With DFT-HSE06, we obtain for Te4Se5 (space group C2) a theoretical energy band gap of 1.07 eV.
Calculations on CsCuThSe3 (space group Cmcm) with DD-r2SCANH with spin-orbit coupling yield a theoretical energy band gap of 3.05 eV.